Relaxed structures from a DFT study of the aqueous equilibrium [Ca(C4H4O6)(H2O)5] + H2O ⇌ [Ca(C4H4O6)(OH)(H2O)5]⁻ + H⁺; ligand, in any protonation state: L-tartrate

They can include metastable forms and fragments. Learned potentials proposed many of the starting structures.

A dissolved species (4 C, 1 Ca, 13 H and 11 O atoms, charge -1, singlet), relaxed in B3LYP-D4 in a continuum of water:
29
pbc="F F F"
Ca -0.865 0.083 -1.174
O 1.422 -0.331 -1.517
C 2.177 -0.628 -0.537
O 3.427 -0.713 -0.603
C 1.489 -0.915 0.827
O 0.109 -0.971 0.731
C 1.964 0.121 1.87
O 1.598 1.454 1.503
C 1.368 -0.19 3.261
O 0.639 0.713 3.76
O 1.651 -1.294 3.788
H 1.921 -1.88 1.165
H 3.062 0.06 1.953
O -0.752 0.052 -3.569
O -3.046 0.828 -1.854
O -2.012 0.436 1.061
O -1.314 -2.341 -0.903
O 0.053 2.223 -0.597
H -1.475 0.102 -4.213
H 0.663 1.996 0.153
H -3.383 0.959 -2.753
H -2.764 -0.107 1.34
H -0.878 -2.982 -1.484
H -0.651 -2.122 -0.173
H -0.512 2.936 -0.263
H 0.037 -0.195 -4.075
H 1.048 1.752 2.261
H -3.783 1.041 -1.262
H -1.194 -0.086 1.302

A dissolved species (4 C, 1 Ca, 13 H and 11 O atoms, charge -1, singlet), relaxed in B3LYP-D4 in a continuum of water:
29
pbc="F F F"
Ca 0.96 1.518 0.697
O 0.874 -0.285 -0.825
C 0.046 -0.503 -1.753
O -0.502 0.378 -2.466
C -0.319 -1.966 -2.051
O -1.431 -2.024 -2.925
C -0.578 -2.818 -0.784
O 0.604 -3.487 -0.384
C -1.149 -2.005 0.394
O -2.111 -1.23 0.154
O -0.598 -2.178 1.516
H 0.566 -2.413 -2.54
H -1.349 -3.558 -1.068
O -1.458 1.249 1.001
O 0.309 2.689 -1.341
O 0.412 3.435 2.052
O 3.082 1.964 0.773
O 0.923 -0.131 2.464
H -1.569 -1.108 -3.232
H 0.673 -3.32 0.577
H -1.796 0.349 0.755
H -1.832 1.432 1.875
H -0.053 1.935 -1.882
H -0.397 3.353 -1.309
H -0.473 3.816 2.163
H 1.031 4.147 2.278
H 4.017 2.174 0.864
H 1.753 -0.508 2.793
H 0.364 -0.905 2.204

A dissolved species (4 C, 1 Ca, 11 H and 10 O atoms, charge -1, singlet), relaxed in B3LYP-D4 in a continuum of water:
26
pbc="F F F"
Ca -0.204 0.693 0.695
O 2.201 0.521 0.565
C 2.553 -0.016 -0.535
O 3.707 -0.44 -0.789
C 1.432 -0.177 -1.604
O 0.447 0.784 -1.479
C 0.845 -1.604 -1.41
O 0.367 -1.678 -0.059
C -0.285 -1.873 -2.421
O 0.04 -1.948 -3.629
O -1.46 -2.014 -1.964
H 1.931 -0.178 -2.595
H 1.63 -2.363 -1.571
O 0.578 2.386 2.273
O -0.674 -0.482 2.771
O -2.317 -0.38 0.026
O -1.746 2.558 0.474
H -0.386 -2.291 -0.042
H 1.459 2.301 2.67
H 0.027 2.787 2.962
H -1.015 -1.389 2.78
H -0.084 -0.425 3.539
H -3.044 0.169 -0.303
H -2.077 -0.986 -0.724
H -1.479 3.485 0.568
H -2.446 2.559 -0.196

A dissolved species (4 C, 1 Ca, 11 H and 10 O atoms, charge -1, singlet), relaxed in B3LYP-D4 in a continuum of water:
26
pbc="F F F"
Ca 1.11 0.192 0.118
O 0.44 -0.789 2.164
C -0.752 -1.23 2.211
O -1.407 -1.476 3.242
C -1.455 -1.416 0.846
O -0.434 -1.685 -0.121
C -2.201 -0.122 0.483
O -1.256 0.95 0.534
C -2.863 -0.212 -0.915
O -3.757 -1.074 -1.061
O -2.445 0.598 -1.793
H -2.168 -2.248 0.906
H -3.002 0.039 1.224
O 0.296 0.647 -2.105
O 1.618 2.586 0.421
O 3.327 0.689 0.765
O 2.85 -1.242 -0.879
H 3.748 0.536 1.623
H 2.501 2.143 0.607
H 0.587 1.398 -2.642
H 3.152 -1.136 -1.793
H -0.694 0.688 -2.093
H -0.823 -2.019 -0.944
H 1.761 3.194 -0.32
H -1.515 1.587 -0.156
H 3.383 -0.599 -0.321

A dissolved species with 12 outer waters (4 C, 1 Ca, 37 H and 23 O atoms, charge -1, singlet), relaxed in B3LYP-D4 in a continuum of water:
65
pbc="F F F"
Ca 0.055 0.269 0.195
O 0.94 -1.058 -1.646
C 0.161 -1.516 -2.535
O -0.515 -0.824 -3.33
C 0.033 -3.043 -2.608
O -0.424 -3.451 -3.889
C -0.899 -3.631 -1.506
O -0.671 -5.02 -1.368
C -0.756 -2.902 -0.164
O -1.284 -1.754 -0.089
O -0.125 -3.463 0.763
H 1.032 -3.475 -2.452
H -1.934 -3.484 -1.85
O -2.298 0.959 0.561
O -0.302 1.592 -1.84
O 0.2 2.251 1.66
O 2.384 0.521 0.426
O 0.258 -1.028 2.318
H -0.934 -2.702 -4.252
H -0.079 -5.131 -0.602
H -2.972 0.326 0.232
H -2.632 1.325 1.422
H -0.399 0.914 -2.546
H -1.138 2.117 -1.825
H -0.03 1.999 2.582
H 1.122 2.596 1.668
H 2.874 0.168 -0.33
H 1.221 -1.059 2.546
H 0.031 -1.939 2.038
O -0.767 4.487 0.371
H -0.051 4.527 -0.303
H -0.513 3.694 0.9
O -3.059 2.07 2.908
H -2.262 1.796 3.408
H -2.952 3.032 2.722
O 2.947 -0.976 2.411
H 2.816 -0.324 1.619
H 3.528 -0.546 3.055
O -3.755 -0.982 -0.812
H -4.395 -1.532 -0.337
H -2.881 -1.419 -0.667
O 2.704 2.991 0.878
H 2.703 1.976 0.672
H 3.553 3.199 1.293
O 1.356 3.903 -1.381
H 0.907 3.075 -1.648
H 1.933 3.636 -0.628
O -2.565 3.06 -1.227
H -2.016 3.706 -0.727
H -2.637 2.316 -0.586
O -0.692 1 3.953
H -0.434 0.15 3.526
H -0.292 0.993 4.835
O 2.681 -3.465 1.21
H 2.834 -2.639 1.722
H 1.713 -3.487 1.063
O -2.916 4.766 2.177
H -2.68 5.382 2.888
H -2.2 4.859 1.517
O 1.808 -4.026 -5.466
H 2.548 -3.903 -4.853
H 1.01 -3.811 -4.932
O 3.372 -2.359 -1.282
H 3.218 -2.811 -0.422
H 2.52 -1.894 -1.439

A dissolved species with 12 outer waters (4 C, 1 Ca, 37 H and 23 O atoms, charge -1, singlet), relaxed in B3LYP-D4 in a continuum of water:
65
pbc="F F F"
Ca -0.579 -0.519 -0.965
O 1.792 -0.678 -1.082
C 2.503 -0.544 -0.034
O 3.753 -0.454 -0.031
C 1.749 -0.5 1.317
O 0.395 -0.762 1.173
C 2.056 0.841 2.016
O 1.683 1.955 1.206
C 1.358 0.94 3.382
O 0.627 1.946 3.579
O 1.582 0.027 4.222
H 2.247 -1.269 1.94
H 3.141 0.882 2.209
O -0.22 -1.214 -3.316
O -2.592 0.145 -2.138
O -2.049 0.078 1.139
O -1.482 -2.741 -0.609
O -0.021 1.828 -0.917
H -0.638 -0.565 -3.929
H 0.668 1.883 -0.21
H -2.404 0.531 -3.019
H -2.631 -0.701 1.296
H -1.454 -3.295 -1.425
H -0.941 -3.183 0.095
H -0.689 2.511 -0.661
H 0.731 -1.254 -3.575
H 1.147 2.526 1.792
H -3.136 0.804 -1.646
H -1.143 -0.163 1.481
O -1.424 0.925 -4.536
H -0.7 1.557 -4.285
H -1.656 1.114 -5.457
O 4.965 0.07 -2.447
H 4.309 -0.275 -3.079
H 4.544 -0.12 -1.571
O 0.126 0.037 6.524
H -0.439 0.824 6.499
H 0.643 0.077 5.679
O -1.835 2.541 2.468
H -0.948 2.39 2.862
H -2.064 1.666 2.086
O -3.866 1.796 -0.356
H -3.399 1.231 0.289
H -3.315 2.607 -0.361
O 2.535 -1.223 -3.561
H 2.39 -1.046 -2.589
H 2.858 -2.135 -3.611
O -1.826 3.659 0.013
H -1.66 4.612 -0.028
H -1.774 3.401 0.973
O 0.059 -3.304 1.535
H 0.19 -2.294 1.472
H -0.468 -3.449 2.333
O -3.577 -2.229 1.123
H -4.429 -2.065 0.692
H -2.974 -2.519 0.4
O 0.634 2.37 -3.527
H 0.466 2.23 -2.562
H 0.642 3.331 -3.647
O -1.236 -3.771 -3.134
H -0.905 -2.867 -3.352
H -2.064 -3.865 -3.629
O 3.762 -1.63 4.193
H 2.974 -1.033 4.169
H 4.009 -1.67 5.129

A dissolved species with 12 outer waters (4 C, 1 Ca, 41 H and 25 O atoms, charge -1, singlet), relaxed in B3LYP-D4 in a continuum of water:
71
pbc="F F F"
Ca -0.069 0.749 -0.114
O 0.41 -0.957 -1.794
C 0.2 -1.117 -3.021
O 0.196 -0.204 -3.895
C -0.049 -2.55 -3.524
O -0.641 -2.542 -4.811
C -0.877 -3.435 -2.567
O -0.013 -4.236 -1.774
C -1.853 -2.67 -1.654
O -2.636 -1.833 -2.169
O -1.808 -2.971 -0.426
H 0.951 -3.02 -3.578
H -1.497 -4.086 -3.208
O -2.427 0.425 -0.629
O -0.023 1.98 -2.32
O -0.688 3.135 0.226
O 2.202 1.059 0.04
O 0.035 -1.493 1.066
H -0.442 -1.668 -5.193
H -0.372 -4.174 -0.865
H -2.635 -0.395 -1.138
H -2.978 0.398 0.191
H 0.146 1.267 -2.988
H -0.951 2.26 -2.499
H -0.653 3.497 1.136
H -0.133 3.734 -0.316
H 2.644 0.843 -0.794
H 0.92 -1.933 1.007
H -0.589 -2.086 0.595
O 3.628 -0.218 1.814
H 3.088 0.299 1.127
H 3.242 0.05 2.675
O -0.878 1.077 2.223
H -0.804 1.976 2.619
H -0.569 0.446 2.909
O -2.792 2.305 -2.632
H -2.799 1.767 -1.809
H -2.848 1.606 -3.324
O 2.853 3.449 0.629
H 2.631 2.468 0.374
H 3.808 3.544 0.504
O -3.557 0.342 1.855
H -2.649 0.608 2.124
H -3.551 -0.645 1.869
O 1.235 4.332 -1.486
H 0.979 3.493 -1.929
H 1.892 4.071 -0.8
O 2.745 -3.681 -1.4
H 1.797 -3.846 -1.583
H 2.744 -3.259 -0.513
O 2.548 -2.549 1.139
H 3.019 -1.717 1.442
H 2.65 -3.19 1.858
O 0.09 -1.018 3.717
H 0.004 -1.396 2.805
H -0.49 -1.533 4.295
O -2.676 0.041 -4.29
H -2.735 -0.666 -3.611
H -1.712 0.111 -4.426
O 2.159 3.299 3.299
H 2.21 2.354 3.562
H 2.467 3.339 2.36
O -3.558 -2.394 1.58
H -3.199 -2.913 2.315
H -2.948 -2.574 0.82
O -0.458 3.682 2.929
H -0.88 4.245 3.594
H 0.513 3.628 3.155
O 2.275 0.611 4.134
H 2.671 0.459 5.005
H 1.49 0.016 4.089
